Simulation summary

r2SCAN meta-GGA predicts that CsAgCl3 (I4/mcm, tetragonal) has a theoretical Eg of 0.00 eV. r2SCAN meta-GGA gives Cu4Zn3 (C2/m, monoclinic) a theoretical Eg of 0.00 eV.